Computed values

| Formula | Case | Theory | Remark | Segregation energy from a substitutional site in bulk IrAl (negative if bound) [eV] |
|---|---|---|---|---|
| IrAl (CsCl prototype), Σ5 (310)[001] symmetric tilt GB, Cl on Ir site | solute on the Ir site 1.2 Å away from the interface plane, boundary area of 0.85 nm² per solute atom | DFT-r2SCAN | not checked against measurements; the solute relaxes over 1 Å off that site | -1.98 |